Computed values

| compound | system | functional | remark | result |
|---|---|---|---|---|
| a-InGaZnO4 surface at a coverage of 6.9 OH/nm² | band of the bend of OH bonded to Ga (the higher in wavenumber of 2 such; one mode per cell) at the reacting site after the step O-H* + O-AlMe2* → (O)2AlMe* + CH4 (earlier: AlMe3 monomer binds at O-H and loses Me as CH4), cell area 1.2 nm² | rev-vdW-DF2 | not checked against measurements; one small patch, and a learned potential made the glass; the product may have lower forms | IR intensity per cell with the field normal to the surface 15 km/mol |
| pristine Si(001)(2×1) | band of the Ge-H stretch of GeH2 bonded to C and Si (the higher in wavenumber of 2 such; one mode per cell) at the reacting site after the step GeH3CH3(g) → GeH2CH3* + H* (at the two atoms of one dimer (bare Si and bare Si)), cell area 2.4 nm² | DFT-PBEsol | not checked against measurements; the product may have lower forms; rough, from few k-points | total in-plane IR intensity per cell (both components added) 70 km/mol |